r2SCAN+rVV10 run on Pr3RuCl3 in Pnma finished: net non-4f magnetic moment = 0.00 μB per formula unit